CClO$_{2}$Pb (C2/m, monoclinic), phosphorus dopant on a carbon site, sublattice concentration 1/8
functional: optB86b-vdW
remark: doubtful: the cell's symmetry or starting geometry may have kept it from a lower structure
largest atomic spin magnetic moment: 0.175 μB

α-O$_{4}$TeV (001), film thickness 12.1 Å
functional: r2SCAN+rVV10
largest atomic spin magnetic moment: 0.844 μB